## HfSSe/SnS<sub>2</sub> van der Waals bilayer in AbC AbC stacking, upper HfSSe layer with S facing SnS<sub>2</sub>, Se facing vacuum and Hf in between, site order bottom to top, uppercase = anion, coherently strained layers
rev-vdW-DF2 results
remark: not checked against measurements
out-of-plane potential difference (top minus bottom, in vacuum): 64.9 mV
rigid-layer shear mode frequency: 17.5 cm-1
rigid-layer LBM frequency: 32.1 cm-1

## SnSSe (Se-Sn-S from the bottom) on GaSe bilayer in AbbA CaB stacking, site order bottom to top, uppercase = anion, coherently strained layers
rev-vdW-DF2 results
remark: not checked against measurements
out-of-plane potential difference (top minus bottom, in vacuum): -360.5 mV
rigid-layer shear mode frequency: 14.4 cm-1
rigid-layer LBM frequency: 26.0 cm-1

## a bilayer of ZrSSe (S-Zr-Se from the bottom) in AbC BaC stacking, sites lettered from the bottom, anions in capitals
rev-vdW-DF2 results
remark: not checked against measurements
out-of-plane potential difference (top minus bottom, in vacuum): -118.4 mV
rigid-layer shear mode frequency: 15.0 cm-1
rigid-layer LBM frequency: 35.6 cm-1

## a bilayer of GaSe-type Ga2SSe (Se-Ga-Ga-S from the bottom) on GaSe in AbbA BccB stacking, sites lettered from the bottom, anions in capitals, strained to a common lattice
rev-vdW-DF2 results
remark: not checked against measurements
out-of-plane potential difference (top minus bottom, in vacuum): -290.7 mV
rigid-layer shear mode frequency: 13.4 cm-1
rigid-layer LBM frequency: 25.7 cm-1

## bilayer of GaSe-type Ga2SSe (Se-Ga-Ga-S from the bottom) on GaS in AbbA CaaC stacking, site order bottom to top, uppercase = anion, coherently strained layers
optB86b-vdW results
remark: not checked against measurements
out-of-plane potential difference (top minus bottom, in vacuum): -217.8 mV
rigid-layer shear mode frequency: 15.3 cm-1
rigid-layer LBM frequency: 28.4 cm-1

## antiparallel bilayer of CdI<sub>2</sub>-type PbBr<sub>2</sub> with AbC AcB stacking, anion positions in capital letters, lowest atomic plane first
optB86b-vdW results
remark: not checked against measurements
out-of-plane potential difference (top minus bottom, in vacuum): -22.9 mV
rigid-layer shear mode frequency: 13.2 cm-1
rigid-layer LBM frequency: 22.3 cm-1
average electrostatic potential at the top-layer atoms relative to the bottom-layer atoms: -25.1 mV

## bilayer of GaSe-type Ga2SSe (S-Ga-Ga-Se from the bottom) on PtSe2 in AbC CbbC stacking, site order bottom to top, uppercase = anion, coherently strained layers
rev-vdW-DF2 results
remark: not checked against measurements
out-of-plane potential difference (top minus bottom, in vacuum): 329.0 mV

## bilayer of HfSSe (S-Hf-Se from the bottom) in AbC BcA stacking, anion positions in capital letters, lowest atomic plane first
rev-vdW-DF2 results
remark: not checked against measurements
out-of-plane potential difference (top minus bottom, in vacuum): -64.1 mV
rigid-layer shear mode frequency: 9.4 cm-1
rigid-layer LBM frequency: 28.1 cm-1

## bilayer of GaSe-type GaInSe2 (Se-In-Ga-Se from the bottom) on ZrSe2 in AbC AbbA stacking, site order bottom to top, uppercase = anion, coherently strained layers
HSE06-D3(BJ) on r2SCAN+rVV10 geometries results
remark: not checked against measurements
out-of-plane potential difference (top minus bottom, in vacuum): 312.7 mV

## a bilayer of GaSe-type Ga2SSe (Se-Ga-Ga-S from the bottom) on ZrS2 in AbC BaaB stacking, sites lettered from the bottom, anions in capitals, strained to a common lattice
optB86b-vdW results
remark: not checked against measurements
out-of-plane potential difference (top minus bottom, in vacuum): -242.0 mV
rigid-layer shear mode frequency: 12.3 cm-1
rigid-layer LBM frequency: 32.3 cm-1

## a bilayer of PtSSe (S-Pt-Se from the bottom) on PtSe2 in AbC AcB stacking, sites lettered from the bottom, anions in capitals, strained to a common lattice
rev-vdW-DF2 results
remark: not checked against measurements
out-of-plane potential difference (top minus bottom, in vacuum): 536.6 mV
rigid-layer shear mode frequency: 17.9 cm-1
rigid-layer LBM frequency: 28.6 cm-1

## a 3-layer stack of α-In2Se3-type Ga2Se3 (fourfold side down) in AbBcA BcCaB CaAbC stacking, sites lettered from the bottom, anions in capitals
rev-vdW-DF2 results
remark: not checked against measurements; rough, as the gap is nearly or fully closed
out-of-plane potential difference (top minus bottom, in vacuum): -2119.3 mV
out-of-plane 2D polarization (positive upward): -18.765 pC/m